Compound & Symmetry & experiment & Method & ΔHf [eV per atom] \\
\hline
ZnGa2SnN4 & P-42m & - & DFT (r2SCAN) & -0.3 \\
Ba3LaAlTiO8 & Pc & - & DFT (r2SCAN) & -3.3 \\
Th3N4 & I-43d & Th3N4 (R-3m): formation enthalpy = -309 kcal/mol (298 K) & r²SCAN+rVV10 & -1.8 \\
Cu3H2 & R-3c & - & DFT (r2SCAN) & 0.2 \\